First-principles data

a-LaAlO3, one He atom, at one cell's bottleneck, in a ring of 2 Al, 2 La and 4 O atoms, centred 1.79 Å from the nearest atom of the undisturbed glass, closest contact He to O 2.08 Å
functional: r2SCAN on r2SCAN+rVV10 geometries
remark: not checked against measurements; a learned potential made the glass
Ea for permeation (highest transition state on the easiest route through the glass vs. the free gas): 1.06 eV
percolation barrier for diffusion through the glass, measured from the deepest site: 0.88 eV

H added to a regular As-As bond near the interface of Al2O3 on the As-terminated (001) face of GaAs, 1.0 Å inside the GaAs from interface 1, where its top As-terminated (001) surface meets Al2O3
functional: TASK
remark: one site in one model; shallow levels aren't counted
stable charge state across the GaAs band gap: -1 e

InAlP2 (space group P-4m2) in which Si replaces 3.12% of the In atoms (3.4×10²⁰ cm⁻³), chemically ordered alloy, periodic neutral impurities, r2SCAN lattice of the undoped host, spin-orbit coupling neglected
functional: r2SCAN
remark: not checked against measurements
Ec(0.21 of Γ→Z) − E_CBM in the undoped host: 0.133 eV
Δ(E_valley − E_CBM) on doping for the conduction valley at fraction 0.21 from Γ toward Z: -0.062 eV
ER − Ec in the undoped host: 0.264 eV
doping-induced change in the separation of the R conduction valley from the CB minimum: 0.019 eV

bare (110) face of GaAs, F atom (bonded to C; F-C 1.40 Å; one of 2 alike) of intact adsorbed hexafluorobutadiene, adsorbed at an areal density of 0.74/nm²
functional: r2SCAN ΔSCF on r2SCAN+rVV10 geometries
remark: not checked against measurements
ΔEB(F 1s) relative to gas-phase C4F6, F bonded to C at 1.31 Å: -3.94 eV
initial-state part of the F 1s shift (relative to F bonded to C in gaseous C4F6, F-C 1.31 Å): -1.72 eV
final-state (screening) part of the F 1s shift (relative to F bonded to C in gaseous C4F6, F-C 1.31 Å): -2.22 eV

amorphous In-Ga-Zn-O (In:Ga:Zn = 1:3:6), O atom (bonded to 2 In and 2 Zn; 2.78 Å from the defect) at an O vacancy holding two H (charge +2; as one H on metal and a hydroxyl; the missing O was bonded to 3 In and 1 Zn; nearest metals In at 2.2 Å, In at 2.4 Å, Zn at 2.5 Å, In at 3.1 Å and In at 3.2 Å)
functional: HSE06 on r2SCAN geometries
remark: such values missed their lab check; a learned potential made the glass
C_Q(¹⁷O): 3.25 MHz

amorphous indium zinc oxide with an atomic In:Zn ratio of 1:2, Zn atom (bonded to 4 O; 3.69 Å from the defect) at interstitial H (charge -1; as H on metal; nearest metals Zn at 1.8 Å, In at 1.9 Å, In at 2.3 Å, Zn at 2.8 Å and Zn at 3.2 Å)
functional: r2SCAN
remark: not checked against measurements; a learned potential made the glass; usually not the lowest form at this charge; includes a lasting rearrangement of the glass; without the cell's charged background, about 0.2 eV higher per unit of positive charge; with the core hole its sign may differ
Zn 1s binding energy shift in the initial-state approximation, relative to the Zn mean in the pristine film: 0.02 eV
initial-state chemical shift of the Zn 1s XPS binding energy from the same atom's defect-free value: -0.08 eV

c-boron nitride, (Si_B + v_B) complex, charge state -1, total spin 1/2, point group approx. Cs
functional: HSE06
net unpaired spin on all boron atoms combined: -0.02 electrons
net unpaired spin on all nitrogen atoms combined: 1.01 electrons
net unpaired spin on all silicon atoms combined: 0.00 electrons

2H-MoSe2 in P63/mmc, vanadium (V, which isn't a vacancy) on Mo's site
functional: r2SCAN+rVV10 with HSE06 band edges
remark: a further charge may be stable; this method missed its lab check
highest thermodynamically stable charge state: 0.00 e
lowest stable charge state q: -1 e

H elimination from cyclo[C(CH2CH3)CH2CH2CHCH]* giving EtCpH* + H* on Ir(100), EtCpH: 1-ethylcyclopentadiene
functional: r2SCAN+rVV10//rev-vdW-DF2
remark: not checked against measurements
ΔrE for separately adsorbed species: -0.98 eV

RhSi in Pnma, dissolved Ru, rich limits set by the pure elements or spontaneous vacancies, ignoring other compounds
functional: optB86b-vdW on r2SCAN geometries
remark: the same calculation in r2SCAN missed its lab check
equilibrium Ea for Rh-vacancy-assisted diffusion from the ground-state site, Rh-rich: 5.41 eV
Si-rich equilibrium activation enthalpy of diffusion via V_Rh, with its most stable site as the zero of energy: 3.84 eV

amorphous Ru36W54N10, melt-quenched, atoms at rest
functional: PBEsol + Kubo-Greenwood
remark: the same calculation in r2SCAN missed its lab check on glasses; a learned potential made the glass
electrical resistivity in the T → 0 limit: 131 μΩ-cm

Co(CH2CHCH2)(CO)3 adsorbed on the Si-terminated CoSi2(111) surface pre-covered by 6.1 I nm⁻², in-plane cell area 1.49 nm²
functional: rev-vdW-DF2
remark: this method missed its lab check on clean surfaces; the search may have missed a lower arrangement of the layer
Ead (negative = bound): -0.44 eV
change in E_ads with respect to the pristine surface (positive = less strongly bound): 0.12 eV

reaction RhCp(CO)2* + H* → Rh(CO)2* + CpH* on Rh(100)
functional: rev-vdW-DF2
remark: this method puts whole depositions too far uphill; an adsorbate's ring lies on the surface, and has nearly left its metal
ΔrE for separately adsorbed species: -0.08 eV

Zr substituting for Ni at the Σ5 (210)[001] symmetric tilt grain boundary in CsCl-type NiAl, one Zr atom per 0.37 nm² of boundary, pulled along its normal at 0 K with the lateral lattice held, 88-site bicrystal 5.7 Å across at its narrowest with boundaries 14 Å apart
functional: r2SCAN
remark: not checked against measurements
last normal stress before it first gives way: 9.1 GPa

monoclinic ZrO2 in P21/c, Ga on Zr's site next to La on Zr's site, charge -1, spin 1/2, about C1 symmetry, nucleus: O with 3 Zr at 2.06 to 2.14 Å, 2.71 Å from the atom with the most spin
functional: DD-PBE0 on HSE06 geometries
remark: this charge is never the stable one
Fermi contact hyperfine coupling a_iso of ¹⁷O: -4.59 MHz
axial component of the ¹⁷O hyperfine tensor, (A∥ − A_iso)/2: -3.49 MHz
¹⁷O quadrupole coupling constant: -0.54 MHz
site spin magnetisation (Voronoi-cell integration): 0.019 electrons

amorphous gallium zinc oxide with an atomic Ga:Zn ratio of 1:5, Ga atom (bonded to 4 O; 3.85 Å from the defect) at an O vacancy holding one H (charge +1; as H on metal; the missing O was bonded to 1 Ga and 3 Zn; nearest metals Ga at 1.8 Å, Zn at 2.1 Å, Zn at 2.6 Å, Zn at 2.8 Å and Ga at 3.2 Å)
functional: LAK on r2SCAN geometries
remark: such values missed their lab check; a learned potential made the glass
⁷¹Ga quadrupole coupling constant (C_Q): 33.9 MHz

InGaZnO4 in P2/m, Hf on In's site next to interstitial O, with its cations ordered, on the In site with 6 O neighbours at a mean 2.19 Å, net spin 0 μB at charge +1 and 1 μB at charge 0, in a metastable form at charge +1
functional: HSE06
remark: one charge is never the lowest (negative U)
donor level (0/1+) above Ev: 2.45 eV
donor level (0/1+) below Ec: 0.57 eV

amorphous Ga-Zn oxide (Ga:Zn = 5:1), O atom (neighbours Ga at 1.83 Å (which has 5 O), Ga at 1.86 Å (4 O), Ga at 1.92 Å (4 O); 2.37 Å from the defect) at an O vacancy holding one H (charge -1; as H on metal; the missing O was bonded to 2 Ga and 1 Zn; nearest metals Ga at 1.4 Å, Ga at 1.8 Å, Zn at 2.8 Å, Ga at 3.2 Å and Ga at 3.3 Å)
functional: LAK ΔSCF on r2SCAN geometries
remark: not checked against measurements; a learned potential made the glass; metals trap two of the electrons; without the cell's charged background, about 0.2 eV higher per unit of positive charge
oxygen 1s core-level binding energy minus its mean value in the film without defects: -0.24 eV

gaseous Sb(SMe)2, name: bis(methanethiolato)antimony
functional: ωB97M-V//ωB97X-D3(BJ)
remark: not checked against measurements
adiabatic ionization energy: 6.85 eV

rs-GaN with 12.5 cation% Mg and 12.5 cation% Ge, no applied stress, one SQS realization with cell contents Ga36Mg6Ge6N48
functional: HSE06 on r2SCAN+rVV10 geometries
remark: not checked against measurements
ΔEv relative to wurtzite (anion alignment): -0.24 eV
conduction band edge position relative to the wurtzite conduction band edge, aligned at the anions: -0.76 eV

bixbyite In2O3 in Ia-3, Hg on In's site, on the In site with 6 O neighbours at a mean 2.19 Å, net spin 0 μB at charge +1 and 1 μB at charge 0
functional: HISS
remark: this method missed its lab check
donor level (0/1+) above Ev: 1.24 eV
donor level (0/1+) below Ec: 2.31 eV

α-gallium mononitride, (Li_Ga + Sc_Ga) complex, charge 0, spin 1, about Cs symmetry, nucleus: Ga with 4 N at 1.93 to 1.95 Å, 1.95 Å from the atom with the most spin, mean of 2 alike
functional: HSE06
remark: the isotropic part lacks core polarization
⁶⁹Ga isotropic hyperfine coupling: -50.8 MHz
axial hyperfine coupling constant b of ⁶⁹Ga (with A∥ = a + 2b): 0.53 MHz

wurtzite BeO in P63mc, B on Be's site next to B on Be's site, charge -2, atom: O with 1 B at 1.40 Å and 2 Be at 1.54 to 1.58 Å, 1.4 Å from the defect
functional: PBEsol ΔSCF on r2SCAN geometries
remark: such values missed their lab check
O 1s XPS chemical shift relative to the defect-free host: -2.04 eV

α-aluminium oxide, Pd_Al, charge 0, spin 1/2, about C1 symmetry, nucleus: O with 4 Al at 1.85 to 1.98 Å, 4.7 Å from the atom with the most spin
functional: DD-PBE0 on HSE06 geometries
Fermi contact hyperfine coupling a_iso of ¹⁷O: -3.40 MHz
axial component of the ¹⁷O hyperfine tensor, (A∥ − A_iso)/2: -1.26 MHz
¹⁷O quadrupole coupling constant: 2.82 MHz
site spin magnetisation (Voronoi-cell integration): 0.007 electrons